r2SCAN predicts that the (11-26)[1-100] symmetric tilt grain boundary in hcp Ti (remark: a lower structure may exist) has a shortest Ti-Ti distance of 2.58 Å.